Calculated properties

formula; symmetry; case; theory; remark; result
amorphous InGaZnO₄ quenched at 3 K/ps; -; "O atom (neighbours Zn at 2.03 Å (which has 3 O), In at 2.15 Å (6 O), In at 2.16 Å (6 O), In at 2.31 Å (6 O); 2.64 Å from the defect) at an O vacancy with one H 2.2 Å away (charge -1; as H on metal; the missing O was bonded to 2 Ga and 1 Zn; the metals nearest to the vacant site are Ga at 1.6 Å, Ga at 1.6 Å, Zn at 2.1 Å, Ga at 3.2 Å and Zn at 3.4 Å)"; r2SCAN ΔSCF; "not checked against measurements; a learned potential made the glass; metals trap two of the electrons, and in HSE06 such forms are almost never as stable as charge +1; without the cell's charged background, about 0.2 eV higher per unit of positive charge"; ΔBE(O 1s) relative to the O mean in the defect-free film -0.69 eV
ZrO₂:(V,N) in the polar Pca2₁ phase, 6.25% cation-site V and 3.12% anion-site N; -; 0 GPa, Zr₃₀V₂O₆₂N₂ quasirandom supercell, single configuration; r2SCAN+rVV10; -; "Born effective charge Z* of V (average) 4.75 e; Born effective charge Z* of Zr (average) 5.41 e; Born effective charge Z* of O (average) -2.70 e; Born effective charge Z* of N (average) -2.31 e"
HBr on an amorphous Ta₂O₅ film surface with [OH] = 4.7 nm⁻²; -; intact molecule, surface coverage 0.79 nm^-2; r2SCAN+rVV10; "one small patch, and a learned potential made the glass; the surface is metastable, as it has a lower form; at best metastable, as a reacted form is lower in r2SCAN+rVV10"; "d_min(H···O) for Br-H···O hydrogen bonds donated by the adsorbate 1.73 angstrom; maximum adsorption-induced Br–H bond length change 0.057 angstrom"
Ge(100)-(2×1):H with one H per dimer atom; -; "etch step (*Ge)2GeH2 → the surface without it + GeH2(g) (GeH2 leaving; once the site has reacted with 1 H2), in-plane cell area of 1.28 nm²"; r2SCAN+rVV10; its k-points omit Γ, so the gap may be too wide; "vacuum-referenced highest occupied eigenvalue of the slab prior to the step -4.93 eV; lowest unoccupied level of the slab relative to the vacuum level before reaction -3.45 eV; E_HOMO − E_vac of the slab (after the step, any gaseous product desorbed) -5.07 eV; lowest unoccupied energy level of the slab relative to vacuum after the reaction step and removal of any gaseous product -4.61 eV"
all-amorphous HfO₂-on-InGaZnO₄ stack; -; "Ga atom (bonded to 3 O at 1.91 to 2.00 Å and 1 In at 2.96 Å; 1.6 Å from the defect's centre; 6.6 Å into the amorphous InGaZnO4 from the other interface) at an O vacancy (charge 0; 6.5 Å into the amorphous InGaZnO4 from the interface) in a stack"; r2SCAN ΔSCF on HSE06 geometries; "atoms' shifts narrowly missed their lab check; one small model of the interface"; core-level shift (CLS) of Ga 2p from its mean binding energy inside the pristine (defect-free) amorphous InGaZnO₄ -0.18 eV
HfO₂ in the monoclinic P21/c structure, Sr content 3.12% of cation sites, oxygen-vacancy content 1.56% compensating and 1.56% uncompensated, per oxygen site; -; 0 GPa, Hf₃₁SrO₆₂ quasirandom supercell, single configuration; PBEsol; not checked against measurements; E − E_Pca2_1 -42.3 meV per formula unit
one Hf atom on an unsupported 1H-MoS₂ monolayer in which a single Mo is replaced with Re; -; -; HSE06+rVV10 on r2SCAN+rVV10 geometries; "not checked against measurements; a lower state that displaces an atom of the sheet isn't counted"; penetration barrier through the sheet from the most stable site 1.89 eV
antipolar Pbca HfO₂ (011) slab in vacuum (8 cation layers); -; indexed in a 10.0 × 5.2 × 5.0 Å basis, double-sided H₂O adsorption, 6 per side per 72 Å² cell; PBEsol on r2SCAN+rVV10 geometries; the same calculation in r2SCAN+rVV10 missed its lab check; "surface energy γ (mean of both faces, relative to the crystal and free H2O at 0 K) -0.23 J m-2; adsorption energy per H₂O relative to the bare film (negative if favorable) -1.527 eV"
adsorbate-free Al(111); -; "Ta atom (in Cl4Ta; bonded to 4 Cl, and to 4 Al of the surface) of the adsorbed product of the step TaCl5 → TaCl4* + Cl*, areal coverage of 0.91 per square nanometer"; PBEsol ΔSCF on r2SCAN+rVV10 geometries; "not checked against measurements; the product may have lower forms; less sure for a transition metal in a compound"; work-function-corrected Ta 4f7/2 binding energy shift vs. Ta with 5 bonded Cl neighbours in TaCl₅ vapour (Φ of the adsorbate-free surface added) -5.54 eV
alpha-Al2O3; R-3c; Pd on Al's site, charge -2, spin 1/2, about C1 symmetry, nucleus: O with 3 Al at 1.78 to 1.88 Å and 1 Pd at 2.41 Å, 2.41 Å from the atom with the most spin; HSE06; -; "isotropic hyperfine interaction with the oxygen-17 nucleus -12.5 MHz; axial component of the ¹⁷O hyperfine tensor, (A∥ − A_iso)/2 -3.68 MHz; quadrupolar coupling constant χ of oxygen-17 3.06 MHz; EFG asymmetry (V_xx − V_yy)/V_zz 0.56; ∫(ρ↑ − ρ↓) dV over the atom's Voronoi cell 0.018 electrons; PAW-sphere s spin population of the atom 0.002 electrons"
a-Ga-Zn-O (cation ratio Ga:Zn = 1:1); -; O atom (neighbours Ga at 1.83 Å (which has 4 O), Ga at 1.88 Å (4 O), Ga at 1.90 Å (4 O)), melt-quench model no. 6, without defects, 1 eV smearing, energy calibration from the experimental ZnO peak position; r2SCAN with a full core hole; "such values missed their lab check; a learned potential made the glass"; "oxygen K-edge photoabsorption onset (defined by σ reaching 0.25 Mb) 532.84 eV; O K-edge XAS intensity-weighted average energy (IWAE, 528–548 eV) 539.14 eV; energy position of peak 1 of 3 in the O K-edge X-ray absorption near-edge structure 534.7 eV; energy position of oxygen K-edge XANES peak 2 of 3 537.2 eV; O K-edge XAS peak energy E_peak (3rd of 3) 539.0 eV"
short-circuited RuAl(110)/Hf₀.₅Zr₀.₅O₂(001)/RuAl(110) capacitor with a ferroelectric Pca2_1 film; -; 8 cation planes thick, ordered alloy, CsCl-type RuAl strained to fit the film, abrupt single-domain model, polarization counted from cubic fluorite, with 1/2 O removed and 1/2 F added for each outermost cation at its top interface, polarized away from the top interface, at the interface that the polarization points toward; r2SCAN+rVV10; "not checked against measurements; the film reconstructed here"; "areal number density of film Zr to electrode Al contacts 6.3 per nm²; minimum Zr(film)–Al(electrode) interatomic distance d_min 2.80 angstrom; avg. contact length, film Zr to electrode Al 3.04 angstrom; areal number density of film Hf to electrode Al contacts 6.3 per nm²; minimum Hf(film)–Al(electrode) interatomic distance d_min 2.82 angstrom; avg. contact length, film Hf to electrode Al 3.19 angstrom"